Computed values

compound  symmetry  method  result
Mn₂CoPt₈  C2/m  r²SCAN  total DOS at the Fermi energy calculated with SOC 0.71 per eV per atom; cohesion energy calculated with SO coupling 5.07 eV per atom
W₆Mn₇  R3̄m  r²SCAN  total DOS at the Fermi energy calculated with SOC 0.71 per eV per atom; cohesion energy calculated with SO coupling 5.14 eV per atom
HfNb₂Ga  Cmcm  r²SCAN  total DOS at the Fermi energy calculated with SOC 0.81 per eV per atom
HfTi6Mn2  C2/m  r²SCAN  total DOS at the Fermi energy calculated with SOC 0.85 per eV per atom; cohesion energy calculated with SO coupling 4.53 eV per atom
ZrTcSb  I4/mmm  r²SCAN  total DOS at the Fermi energy calculated with SOC 0.69 per eV per atom
ScPd₃Au₄  Immm  r²SCAN  total DOS at the Fermi energy calculated with SOC 0.42 per eV per atom
SnSbSe2  P21/m  r²SCAN+rVV10  total DOS at the Fermi energy calculated with SOC 0.18 per eV per atom
BaPdSn₆  P4/mmm  r²SCAN  total DOS at the Fermi energy calculated with SOC 0.54 per eV per atom
PtIn₆Ge₂  P6̄2m  r²SCAN  total DOS at the Fermi energy calculated with SOC 0.40 per eV per atom
BiIn₂SnTe₄  P2/m  r²SCAN+rVV10  total DOS at the Fermi energy calculated with SOC 0.40 per eV per atom
ThPtAs  P3m1  r²SCAN  total DOS at the Fermi energy calculated with SOC 0.58 per eV per atom
Sr2InTeO6  P21/c  r²SCAN  total DOS at the Fermi energy calculated with SOC 0.14 per eV per atom
LiMgPtSb  F4̄3m  r²SCAN  total DOS at the Fermi energy calculated with SOC 0.08 per eV per atom
Ag2Au4In  I4/mmm  r²SCAN  total DOS at the Fermi energy calculated with SOC 0.30 per eV per atom
TlFeUSe₃  Cmcm  r²SCAN+rVV10  total DOS at the Fermi energy calculated with SOC 0.51 per eV per atom
La₂Pt₂Au₃  C2/m  r²SCAN  total DOS at the Fermi energy calculated with SOC 0.41 per eV per atom
Sc5Sn2Bi  I4/mcm  r²SCAN  total DOS at the Fermi energy calculated with SOC 0.78 per eV per atom
ScNbW4  F-43m  r²SCAN  total DOS at the Fermi energy calculated with SOC 0.35 per eV per atom; cohesion energy calculated with SO coupling 6.77 eV per atom
Sr2YPt9  R-3m  r²SCAN  total DOS at the Fermi energy calculated with SOC 0.58 per eV per atom
MnAu₈  I4/mmm  r²SCAN  total DOS at the Fermi energy calculated with SOC 0.35 per eV per atom
Hf₆Co₅Pt  Cmmm  r²SCAN  total DOS at the Fermi energy calculated with SOC 0.49 per eV per atom; cohesion energy calculated with SO coupling 5.89 eV per atom
ZrTa₂Sn  Cmcm  r²SCAN  total DOS at the Fermi energy calculated with SOC 0.61 per eV per atom
CaAu6Ga4  P-6  r²SCAN  total DOS at the Fermi energy calculated with SOC 0.26 per eV per atom
ZrPd7Au4  P-1  r²SCAN  total DOS at the Fermi energy calculated with SOC 0.37 per eV per atom